First-principles data

amorphous Ga-Zn oxide (Ga:Zn = 5:1), Ga atom (bonded to 4 O; to 5 O without the defect; 2.21 Å from the defect) at an O vacancy (charge 0; the missing O was bonded to 3 Ga; nearest metals Ga at 1.5 Å, Ga at 1.6 Å, Ga at 2.2 Å, Ga at 3.1 Å and Zn at 3.5 Å) by LAK on r²SCAN geometries (remark: such values missed their lab check; a learned potential made the glass) => ⁷¹Ga quadrupolar coupling constant C_Q -25.0 MHz
ZnO(10-10) (wurtzite, clean surface), Zr atom (in C6H18N3Zr; bonded to 3 N, and to 2 O of the surface) of the adsorbed product of the step Zr(NMe2)4 → Zr(NMe2)3* + NMe2*, 0.75 nm⁻² coverage by r²SCAN ΔSCF on r²SCAN+rVV10 geometries (remark: not checked against measurements; the product may have lower forms; less sure for a transition metal in a compound) => Zr 3d5/2 CLS relative to Zr bonded to 4 N in gaseous TDMAZ 1.34 eV, initial-state part of the Zr 3d5/2 shift (relative to Zr bonded to 4 N in gaseous Zr(NMe2)4) 2.38 eV, final-state (screening) part of the Zr 3d5/2 shift (relative to Zr bonded to 4 N in gaseous Zr(NMe2)4) -1.04 eV